Simulation summary

Compound  Space group  Functional  Result
ZnMnGa4S8  P-4  DFT-r2SCAN  Zn-projected mean phonon frequency 143 cm⁻¹; Mn-projected mean phonon frequency 168 cm⁻¹; Ga-projected mean phonon frequency 183 cm⁻¹; S-projected mean phonon frequency 265 cm⁻¹
AuCu3-type HoGa3  -  DFT-r2SCAN  ħω_max 24 meV
MnCN2  R-3m  DFT-r2SCAN  one-dimensional rms displacement of Mn atoms at 298 K 0.087 angstrom; one-dimensional rms displacement of C atoms at 298 K 0.084 angstrom; one-dimensional rms displacement of N atoms at 298 K 0.096 angstrom
MnCr2Se6  C2/m  r2SCAN+rVV10  upper limit of the phonon spectrum 282 cm⁻¹; phonon band center 162 cm⁻¹; first-moment Debye temperature 311 K; width of the widest forbidden frequency range between phonon bands 19 cm⁻¹; zero-point vibrational energy 30.1 meV atom⁻¹; gravimetric heat capacity at constant volume (298 K) 0.335 kJ/(kg K)